TaAl5 in R-3c, uniaxial strain ε = +2.25% along [0001]
functional: DFT-PBE
remark: doubtful
E(ε) − E(0): 6.025 meV atom⁻¹

ScGeSbTe4 in I-4m2, -1.5% (001) biaxial strain
functional: PET-OMAD-S (machine-learned potential)
E(ε) − E(0): 5.806 meV atom⁻¹
mean in-plane stress σ∥ (positive = tensile): -2.206 GPa

Ba3FeN3 in P63/m, -3% (0001) biaxial strain
functional: MACE-MPA-0 (machine-learned potential)
E(ε) − E(0): 11.39 meV atom⁻¹
mean in-plane stress σ∥ (positive = tensile): -2.822 GPa

B31 nickel monosilicide, +3% (001) biaxial strain, out-of-plane dimension fixed
functional: GFN1-xTB (tight binding)
remark: doubtful: it relaxed to a cell whose proportions differ from the given one's by over 8%
E(ε) − E(0): 15.72 meV atom⁻¹
mean in-plane stress σ∥ (positive = tensile): 5.245 GPa

ordered CuMnAs0.5Sb0.5 in P4mm, +2.4% uniaxial deformation along [001], cell otherwise fixed
functional: MACE-MPA-0 (machine-learned potential)
remark: not the ground state
E(ε) − E(0): 3.111 meV atom⁻¹
tension-positive uniaxial stress: 2.523 GPa

ordered Sn0.3125Ge0.0625Si0.625 in P2, +2% (100) biaxial strain, out-of-plane dimension fixed
functional: GFN1-xTB (tight binding)
E(ε) − E(0): 9.088 meV atom⁻¹
mean in-plane stress σ∥ (positive = tensile): 2.882 GPa

ordered In0.125Al0.875N in P4/mmm, +2% (001) biaxial strain
functional: PET-MAD-S 1.6 (machine-learned potential)
E(ε) − E(0): 8.844 meV atom⁻¹
mean in-plane stress σ∥ (positive = tensile): 7.689 GPa

Cd4Hg4Te7Se in P3m1, +2.4% biaxial strain in the (10-10) plane, other dimensions held
functional: Stillinger-Weber (force field)
E(ε) − E(0): 11.47 meV atom⁻¹
mean in-plane stress σ∥ (positive = tensile): 2.220 GPa

WS2, sheet, +1% biaxial strain in its plane
functional: WC
E(ε) − E(0): 3.181 meV atom⁻¹
average in-plane stress (tensile positive): 1.771 N/m

ordered AlP0.5As0.25Sb0.25 in Pmm2, uniaxial strain ε = +1% along [010]
functional: DFT (LDA)
E(ε) − E(0): 0.763 meV atom⁻¹
tension-positive uniaxial stress: 1.085 GPa

cubic perovskite cesium tin triiodide, +2.4% uniaxial deformation along [111], cell otherwise fixed
functional: MACE-MPA-0 (machine-learned potential)
E(ε) − E(0): 1.894 meV atom⁻¹
tension-positive uniaxial stress: 0.504 GPa

calcite-type gallium orthoborate in R-3c, -1.5% uniaxial deformation along [1-100], cell otherwise fixed
functional: DFT-PBEsol
E(ε) − E(0): 2.953 meV atom⁻¹
tension-positive uniaxial stress: -6.665 GPa